Simulation summary

At the DFT (r2SCAN) level, Li2AgPb in F-43m shows a single-crystal elastic constant C44 of 39.34 GPa and a Voigt-Reuss-Hill Poisson ratio ν_VRH of 0.311.
According to DFT-PBEsol, As2GaIn in P-4m2, no. 115 (constrained to the InGaSb2 lattice) has a single-crystal elastic constant C44 of 26.22 GPa, a Voigt-Reuss-Hill Poisson ratio ν_VRH of 0.032, a polycrystalline P-wave velocity of 3.326 km s⁻¹, a polycrystalline shear wave velocity of 2.313 km s⁻¹ and a Debye temperature derived from elastic moduli of 236.8 K.
At the MACE-MPA-0 (machine-learned potential) level, Ga2N7Sc5 in R-3m, no. 166 shows a single-crystal elastic constant C44 of 105.2 GPa, a Voigt-Reuss-Hill Poisson ratio ν_VRH of 0.251, a polycrystalline P-wave velocity of 8.530 km s⁻¹, a polycrystalline shear wave velocity of 4.919 km s⁻¹ and a Debye temperature derived from elastic moduli of 732.4 K.
According to DFT-PBEsol, F3RbSn in Pm-3m, no. 221 has a single-crystal elastic constant C44 of 8.52 GPa, a Voigt-Reuss-Hill Poisson ratio ν_VRH of 0.348, a polycrystalline P-wave velocity of 3.929 km s⁻¹, a polycrystalline shear wave velocity of 1.898 km s⁻¹ and a Debye temperature derived from elastic moduli of 232.3 K.
According to PET-MAD-S 1.6+D3(BJ) (machine-learned potential), AsCdIZn in P3m1, no. 156 has a single-crystal elastic constant C44 of 8.49 GPa and a Voigt-Reuss-Hill Poisson ratio ν_VRH of 0.292.
At the PET-OMAD-S (machine-learned potential) level, Ba2Hf2P3Cl3 in P-6m2 shows a single-crystal elastic constant C44 of 2.04 GPa.
At the DFT (LDA) level, TiMoS4 in P-6m2 shows a single-crystal elastic constant C44 of 13.81 GPa.
At the SevenNet-0 (machine-learned potential) level, AsBiNa6 in P-6m2, no. 187 shows a single-crystal elastic constant C44 of 6.45 GPa, a Voigt-Reuss-Hill Poisson ratio ν_VRH of 0.346, a polycrystalline P-wave velocity of 2.868 km s⁻¹, a polycrystalline shear wave velocity of 1.390 km s⁻¹ and a Debye temperature derived from elastic moduli of 151.6 K.